Calculated properties

## amorphous form of InGaZnO4, O atom (neighbours Ga at 1.90 Å (which has 4 O), In at 2.11 Å (5 O), In at 2.13 Å (5 O); 2.66 Å from the defect) at an O vacancy holding one H (charge -1; as H on metal; the missing O was bonded to 1 In, 1 Ga and 1 Zn; nearest metals In at 1.8 Å, Zn at 1.9 Å, Ga at 2.1 Å, In at 2.7 Å and In at 3.5 Å)
HSE06 ΔSCF on r2SCAN geometries results
remark: not checked against measurements; a learned potential made the glass; it may ionize in a larger cell; metals trap two of the electrons, and in HSE06 such forms are almost never as stable as charge +1; without the cell's charged background, about 0.2 eV higher per unit of positive charge
core-level O 1s binding-energy shift (relative to its element's mean in the defect-free film): 0.20 eV